DFT results

Compound & Space group & Theory & Lowest ω$_{opt}$(Γ) (< 0 if imaginary) [1/cm] \\
\hline
ordered Ta$_5$Ge$_{1.5}$Si$_{1.5}$ & Fmm2, No. 42 & MACE-MPA-0 (machine-learned potential) & 90.40 \\